amorphous-phase InGaZnO4, O atom (bonded to 2 In and 2 Zn; 2.70 Å from the defect) at an O vacancy (charge 0; the missing O was bonded to 3 In and 1 Zn; nearest metals Zn at 1.6 Å, In at 1.6 Å, In at 2.3 Å, In at 2.5 Å and Ga at 3.6 Å) by HSE06 on r²SCAN geometries (remark: such values missed their lab check; a learned potential made the glass; the sign means little, as η is near 1) → oxygen-17 quadrupolar coupling C_Q -2.84 MHz
an O vacancy in amorphous In-Ga-Zn oxide (In:Ga:Zn = 1:3:6), mean over sites by HISS (remark: a learned potential made the glass; leaves out levels buried in the valence band, so may be too shallow; some of its traps are shallow in r2SCAN, and may ionise in a larger cell) → occupied defect Kohn–Sham eigenvalue relative to the CBM, charge 0 -2.26 eV
•Ge≡Ge3 defect near the HfO2/Ge(001) interface, interface 2 (lower Ge(001) face in contact with HfO2), 0.6 Å into the Ge by HSE06 (remark: one site in one model) → net spin polarization N↑ − N↓ in charge state +1 0.00 Bohr magnetons, shortest interatomic distance from the Ge atom to a bonded neighbor, Ge, charge state +1 2.395 Å, atomic charge of Ge in the intrinsic atomic orbital basis, charge state +1 0.20 e
α-Al2O3 (R-3c, #167), C replacing O (CO) by HSE06 (remark: the host's gap may be too narrow) → trap level Et − Ev (0/4+) 2.85 eV, trap depth Ec − Et (0/4+) 5.26 eV, trap level Et − Ev (1-/0) 3.75 eV, trap depth Ec − Et (1-/0) 4.36 eV, trap level Et − Ev (2-/1-) 5.55 eV, trap depth Ec − Et (2-/1-) 2.56 eV
bare TiN(100), reaction Ru(chd)(CO)3 → C9H7O3Ru* + H* (by C-H scission, on the surface's metal atoms; Ru(chd)(CO)3 = tricarbonyl(1,3-cyclohexadiene)ruthenium) at a full inhibitor layer of butylphosphonic acid (bound by BuPO3H2 → PC4H10O3* + ½ H2; 5.6 per nm²), 1.78 nm² cell by rev-vdW-DF2//r²SCAN+rVV10 (remark: not checked against measurements; a surface atom is drawn up, over an unknown barrier; from a constrained structure, not a true saddle; its electronic state is in doubt) → transition-state level, with the zero of energy at the separated reactants 9.67 eV, transition-state energy relative to the adsorbed state 9.99 eV, TS energy on the inhibited surface relative to that on the uninhibited surface, each at its best site 9.53 eV
AlMe2(OiPr) adsorbed on bare anatase TiO2(101), molecular adsorption, coverage 0.86 nm⁻² by rev-vdW-DF2//r²SCAN+rVV10 (remark: not checked against measurements; counts from the monomer, though the vapour can be largely dimers) → adsorption energy, negative when adsorption is favourable -2.29 eV
isolated neutral N–Ca atom pair, zero of energy at infinitely separated atoms, lowest electronic state obtained by scalar-relativistic PBE0 (remark: not checked against measurements) → V(r = 1.5 Å) 0.417 eV, V(r = 1.6 Å) -0.583 eV, V(r = 1.8 Å) -1.354 eV
ionizing electron–Rh(CO)(N2) collision producing Rh(CO) + N2⁺ + 2e in the gas phase by PBE0-D3(BJ)//ωB97X-D3(BJ) (remark: not checked against measurements) → reaction threshold energy from thermochemistry at 0 K 16.60 eV
beta-SrSi2 (I41/amd), r2SCAN structure by HSE06 → ⟨vF⟩ 7.29 ×10⁵ m/s
fluorinated (-111) facet of m-ZrO2 carrying 18.0 F per square nanometre, ligand transfer F* + Sn(acac)2 → acac* + SnF(acac), which hands acac to a top Zr atom (originally bonded to 5 F and 3 O), surface unit cell of 1.33 nm² by HSE06-D3(BJ)//r²SCAN+rVV10 (remark: not checked against measurements; the starting site has a lower form; the surface is metastable, as it has a lower form) → E_ads before reaction (negative = bound) -0.96 eV, overall reaction energy, separated reactants to separated products -0.78 eV, reaction energy to the adsorbed products, referenced to the separated reactants, excluding desorption -2.18 eV, E_des of the gaseous product 1.40 eV
reaction SnCl3(NC4H8)⁺(g) → SnCl2(NC4H8)(g) + Cl⁺(g), ligand: pyrrolidino by ωB97M-V//ωB97X-D3(BJ) (remark: not checked against measurements; the ion is at best metastable) → dissociation energy at 0 K 8.17 eV
cod adsorbed on Pt(111), cod: 1,5-cyclooctadiene by rev-vdW-DF2 (remark: this method missed its lab check on binding energies) → free energy of adsorption with harmonic vibrational contributions at 200 °C and 10 Pa -0.73 eV, free energy of adsorption with harmonic vibrational contributions at 300 °C and 10 Pa -0.42 eV, free energy of adsorption with harmonic vibrational contributions at 400 °C and 10 Pa -0.11 eV